{"compound": "Sr3IrZn", "space_group": "Pmmn", "system": "193Ir nuclear gamma resonance (NGR) spectrum", "method": "r²SCAN", "quadrupole splitting (Ir) [mm/s]": 1.72, "field gradient Vzz (Ir) [×10²¹ V/m²]": 11.1, "field gradient's asymmetry (Ir)": 0.07}
{"compound": "CdZn4Te4Se", "space_group": "Imm2", "method": "r²SCAN+rVV10", "rms displacement along one axis at 0 K (Cd) [Å]": 0.047, "rms displacement along one axis at 0 K (Zn) [Å]": 0.050, "rms displacement along one axis at 0 K (Te) [Å]": 0.040, "rms displacement along one axis at 0 K (Se) [Å]": 0.044}
{"compound": "V2Co2Au", "space_group": "P4/mbm", "method": "r²SCAN + spin-orbit coupling", "orbital moments (spins along c, V) [μB]": 0.002, "orbital moments (spins along c, Co) [μB]": 0.035, "orbital moments (spins along [110], V) [μB]": -0.001, "orbital moments (spins along [110], Co) [μB]": 0.035}
{"compound": "BaRhPtSn2", "space_group": "P4/nmm", "method": "r²SCAN", "field gradient Vzz (Rh) [×10²¹ V/m²]": 1.47}